Calculated properties

PBEsol + defect scattering theory predicts that a complex of a vacant aluminum site and an interstitial nitrogen atom (Va$_\text{Al}$–N$_\text{i}$) in Zr$_{3}$Al (Pm-3m, no. 221) (remark: not checked against measurements; probably only metastable against splitting into two defects) has a residual resistivity in the dilute limit of 15.5 μΩ cm per at.%.
r²SCAN+rVV10 gives HCOOH adsorbate on a fluorinated anatase TiO$_{2}$(101) slab with 5.2 nm⁻² terminal F and 5.2 nm⁻² bridging F (undissociated, 0.86 molecules/nm²) a deformation energy of the surface of 0.98 eV, a deformation energy of the adsorbate of 0.10 eV, an interaction energy of the deformed adsorbate and surface of -1.64 eV, a nonlocal dispersion term of the adsorption energy of -0.25 eV, a zero-point energy change on adsorption of 0.08 eV and a highest harmonic wavenumber of the adsorbate of 3417 cm-1.
DD-PBE0 predicts that chlorine substituting for oxygen in amorphous InGaZnO$_{4}$ (O site originally coordinated by Zn (1.91 Å) and three In (2.16, 2.16, 2.29 Å), E$_{F}$ at the CBM, referenced to ½Cl$_{2}$ and ½O$_{2}$) (remark: a learned potential made the glass; not checked against measurements; one site in one model) has a formation energy (charge +1) of 2.78 eV.
r²SCAN ΔSCF on r²SCAN+rVV10 geometries gives a Cl atom (bonded to W; Cl-W 2.30 Å) of intact adsorbed WCl5 on bare CoSi$_{2}$(111) slab whose topmost trilayer is Si–Co–Si (adsorbate coverage of 0.91 per nm²) (remark: not checked against measurements; may be in another magnetic state; at best metastable, as a reacted form is lower) a core-level Cl 2p3/2 binding-energy shift (relative to Cl bonded to H in gaseous HCl, after adding the adsorbate-free surface's work function) of -4.45 eV, an initial-state part of the Cl 2p3/2 shift (relative to Cl bonded to H in gaseous HCl, after adding the adsorbate-free surface's work function) of 0.32 eV and a final-state (screening) part of the Cl 2p3/2 shift (relative to Cl bonded to H in gaseous HCl, after adding the adsorbate-free surface's work function) of -4.77 eV.
ωB97M-V/C-PCM//B3LYP-D4 predicts that Ge–S bond oxidation in GeH$_{2}$(OH)-SGeH$_{3}$ (GeS$_{2}$ cluster model) by aqueous H$_{2}$O$_{2}$ (3 further explicit waters, etchant at 1 mol/L, a second alternative to the lowest path found, multistep oxidation) (remark: this method missed its lab check; rough, as a constrained structure stands in for a saddle; probably too high, as this functional overestimates saddles with a long O-O bond) has a Gibbs energy barrier at 25 °C (largest rise from the reactants or any minimum reached first) of 160.0 kJ/mol.
r²SCAN gives an O atom (bonded to 3 In and 1 Zn; 2.99 Å from the defect) at an O vacancy holding one H (charge +1; as H on metal; the missing O was bonded to 2 In and 1 Ga; nearest metals Ga at 1.8 Å, In at 2.1 Å, In at 2.6 Å, In at 3.2 Å and In at 3.7 Å) in a-In–Ga–Zn–O with cation ratio In:Ga:Zn = 3:1:1 (remark: not checked against measurements; a learned potential made the glass; without the cell's charged background, about 0.2 eV higher per unit of positive charge; with the core hole its sign may differ) an initial-state O 1s binding-energy shift (relative to its element's mean in the defect-free film) of 0.18 eV and an initial-state O 1s binding-energy shift (relative to the same atom without the defect) of 0.23 eV.
HSE06 on r²SCAN+rVV10 geometries gives polar Pca2₁ ZrO$_{2}$ with cation-site fractions of 6.25% Ba and 6.25% W (zero stress, one Zr$_{28}$Ba$_{2}$W$_{2}$O$_{64}$ SQS supercell, coherent switching path through the t-phase) (remark: not checked against measurements; probably an upper bound; the tetragonal structure is distorted) a switching barrier of 3.7 meV per formula unit.
LC-ωPBE-D3(BJ)/SMD//B3LYP-D4 gives the aqueous-phase reaction of HF$_{2}$⁻ and NH$_{4}$⁺ with the silicon cluster model SiHF$_{2}$-SiH$_{3}$ that breaks the Si–Si bond (1 M pre-complexed etchant, +3 explicit H2O, associative route) (remark: this method missed its lab check) a Gibbs energy barrier at 25 °C (largest rise from the reactants or any minimum reached first) of 81.1 kJ/mol and a log10 of the Eyring rate per bond in s⁻¹ (25 °C, 1 mol/L of preassociated etchant) of -1.4.
r²SCAN ΔSCF gives a Ga atom (neighbours O at 1.80, 1.82, 1.82 and 1.88 Å; nearest metal Ga at 2.89 Å; 2.51 Å from the defect) at interstitial H (charge +1; as a hydroxyl; nearest metals Ga at 2.5 Å, Ga at 2.5 Å, Ga at 2.8 Å, Ga at 2.9 Å and Ga at 3.2 Å) in amorphous Ga$_{2}$O$_{3}$ (a-Ga$_{2}$O$_{3}$) (remark: not checked against measurements; a learned potential made the glass; includes a lasting rearrangement of the glass; without the cell's charged background, about 0.2 eV higher per unit of positive charge) a core-level Ga 2p binding-energy shift (relative to its element's mean in the defect-free film) of 0.49 eV.
ωB97M-V/SMD//B3LYP-D4 gives aqueous HF/H$_{3}$PO$_{4}$ etching of the B–O bond of B(OH)F-OSi(OH)$_{3}$ (borosilicate glass cluster model) (1 M pre-complexed etchant, +3 explicit H2O, associative route) (remark: this method missed its lab check; rough, as its top isn't a saddle) a Gibbs energy barrier at 25 °C (largest rise from the reactants or any minimum reached first) of 47.7 kJ/mol and a log10 of the Eyring rate per bond in s⁻¹ (25 °C, 1 mol/L of preassociated etchant) of 4.4.
binary-encounter-Bethe (BEB) theory on G0W0 levels//ωB97X-D3(BJ) gives gaseous BCl3(PH3) (name: trichloro(phosphine)boron) (remark: this method missed its lab check) a peak total electron-impact ionization cross section of 17.3 Å².
PBEsol on r²SCAN+rVV10 geometries predicts that RP-structured Sr$_{4}$Hf$_{3}$O$_{10}$ ((001) film, -2% epitaxial strain, P21/c phase, ideal RP cell axes, a ≤ b) (remark: this method missed its lab check; the Ruddlesden-Popper cell can't hold tilts that may lower it) has an optical permittivity along a of 4.28, an optical permittivity along b of 4.28 and an optical permittivity along c of 4.35.
transition-state theory with Eckart tunneling on CCSD(T)//ωB97X-D3(BJ) gives the gas-phase formation of SiH$_{2}$F$_{2}$ and SiH$_{3}$F from SiHF$_{3}$ and SiH$_{4}$ via ligand exchange (remark: not checked against measurements) a log10 of the rate constant in cm³ molecule⁻¹ s⁻¹ (100 °C, high-pressure limit) of -39.5, a log10 of the rate constant in cm³ molecule⁻¹ s⁻¹ (200 °C, high-pressure limit) of -33.8, a log10 of the rate constant in cm³ molecule⁻¹ s⁻¹ (300 °C, high-pressure limit) of -30.1 and a log10 of the rate constant in cm³ molecule⁻¹ s⁻¹ (400 °C, high-pressure limit) of -27.5.
transition-state theory on rev-vdW-DF2//r²SCAN+rVV10 gives the reaction O-H* + Fe(iPr-amd)2 → O-Fe(iPr-amd)* + HiPr-amd (first ligand exchange; iPr-amd = N,N'-diisopropylacetamidinato) on hydroxylated monoclinic HfO2(-111), with 2.3 terminal OH and 2.3 bridging OH per nm² (1.31 nm² cell) (remark: r2SCAN+rVV10 missed its lab check on barriers; crowded by its periodic images) a log10 of the rate constant of crossing the barrier in s⁻¹ (from the adsorbed state, 100 °C) of 7.6, a log10 of the rate constant of crossing the barrier in s⁻¹ (from the adsorbed state, 200 °C) of 8.8, a log10 of the rate constant of crossing the barrier in s⁻¹ (from the adsorbed state, 300 °C) of 9.5 and a log10 of the rate constant of crossing the barrier in s⁻¹ (from the adsorbed state, 400 °C) of 10.1.
r²SCAN on r²SCAN+rVV10 geometries gives an O-site vacancy at the (010)-plane 180° domain wall in Pca2₁ orthorhombic Hf$_{0.5}$Zr$_{0.5}$O$_{2}$ (with the tetragonal pattern kept and the polar layers in register, cations ordered in planes that alternate along c, at -1% biaxial strain across the polar axis, charge 0, defect at (0.25, 0.75, 0.25) of the non-polar parent's cell, 3-fold O site, one defect per 53 Å² of wall, wall moving with oxygen staying in its cation tetrahedron) (remark: not checked against measurements) a barrier for the same area of wall without the defect of 0.116 eV.
r²SCAN+rVV10 gives an I atom (bonded to Ti, and to Ti of the surface; one of 4 alike) of intact adsorbed TiI4 on bare C54-TiSi2(001) (coverage 0.64 per nm²) (remark: the thin slab distorts; the surface is metastable, as it has a lower form; partly dissociated, with a bond stretched by over 18%) a bond length I-Ti of 3.06 Å, a bond length I-Ti (to the surface) of 2.90 Å and a height above the adsorbate-free surface's top heavy atom of 2.7 Å.
HSE gives a complex of zirconium at the silicon position and nitrogen at the oxygen position (Zr$_\text{Si}$–N$_\text{O}$) in alpha-quartz silicon dioxide (charge +2, spin 1/2, about C1 symmetry, nucleus: Si with 4 O at 1.58 to 1.74 Å, 2.74 Å from the atom with the most spin) (remark: the isotropic part lacks core polarization) an isotropic ²⁹Si hyperfine coupling a of 5.71 MHz and an axial ²⁹Si hyperfine coupling b (A∥ = a + 2b) of -1.14 MHz.
r²SCAN gives an extra Ti atom in organosilicate glass (SiCOH) with CH2 as a quarter of its bridges (mean over cells' lowest sites) (remark: not checked against measurements; the glass is a bond-switching model; inside a band) a transition level above valence band (+3/+2) of -0.44 eV.
optB88-vdW on rev-vdW-DF2 geometries gives an ordered monolayer of the carboxylic acid C12H25NO2 (R-COOH → RCOO* + ½ H2, R = 11-aminoundecyl) on clean tantalum (110) surface (1-molecule cell, 4.35 molecules/nm²) (remark: not checked against measurements; noisy by about 0.05 eV) a work function of the uncoated surface of 4.99 eV.
r²SCAN gives PtAl2 (Fm-3m) (fluorite-type structure, in shear on (111) along [11-2], other stresses relaxed) (remark: past the first instability in r2SCAN) a shortest Al-Al distance (among the unstrained crystal's neighbours, at the highest stress) of 2.57 Å, a longest Al-Al distance (among the unstrained crystal's neighbours, at the highest stress) of 3.74 Å, a shortest Pt-Al distance (among the unstrained crystal's neighbours, at the highest stress) of 2.55 Å and a longest Pt-Al distance (among the unstrained crystal's neighbours, at the highest stress) of 2.73 Å.
ωB97X-D3(BJ) predicts that the transition state of the gas-phase protolysis YCp3 + N2H4 → Y(NH2NH)Cp2 + CpH (singlet PES) has a magnitude of the imaginary frequency of 1122 cm-1 and a total Hirshfeld charge on the first reactant's atoms of -0.04 e.
r²SCAN gives a Zn atom (with a share of the trapped electrons; neighbours O at 1.92 and 1.94 Å; nearest metal In at 2.69 Å; 1.75 Å from the defect) at an O vacancy (charge 0; the missing O was bonded to 1 In and 3 Zn; nearest metals Zn at 1.7 Å, In at 2.4 Å, Zn at 2.4 Å, Zn at 2.7 Å and Zn at 3.0 Å) in non-crystalline In-Zn oxide of metal composition In:Zn = 1:2 (remark: a learned potential made the glass) a gain of s electrons in the atom's sphere (relative to the same atom without the defect) of 0.08.
r²SCAN predicts that an O atom (bonded to 2 In and 2 Zn; 2.97 Å from the defect) at interstitial H (charge +1; as a hydroxyl; nearest metals In at 2.5 Å, In at 2.6 Å, Zn at 2.6 Å, In at 2.7 Å and Zn at 2.7 Å) in amorphous In-Ga-Zn oxide (In:Ga:Zn = 5:1:3) (remark: not checked against measurements; a learned potential made the glass; without the cell's charged background, about 0.2 eV higher per unit of positive charge; with the core hole its sign may differ) has an initial-state O 1s binding-energy shift (relative to its element's mean in the defect-free film) of -0.12 eV and an initial-state O 1s binding-energy shift (relative to the same atom without the defect) of -0.03 eV.
ωB97X-D3(BJ) predicts that CrO$_{2}$Cl$_{2}$(g) + HN(CH$_{3}$)$_{2}$(g) → CrO$_{2}$(N(CH$_{3}$)$_{2}$)Cl(g) + HCl(g) has an activation entropy at 298 K and 1 bar (from separated reactants, singlet path) of -164.0 J/(mol K) and a zero-point contribution to the activation enthalpy (from separated reactants, singlet path) of -8.8 kJ/mol.